DFT results

strontium palladium fluoride (SrPdF<sub>4</sub>) [I4/mcm] was studied in r2SCAN, where its magnetization M equals 0.0 μ_B/atom.